DFT results

Within DD-r2SCAN, interstitial H next to interstitial H in monoclinic HfO2 [P21/c] (net spin 1 μB at charge +1 and 0 μB at charge 0, in a metastable form at charge 0) (remark: one charge is never the lowest (negative U); a lower electronic state was found; the host also self-traps holes; such values missed their lab check) is found to have an emission width at 0 K (hole capture at charge 0) of 0.49 eV.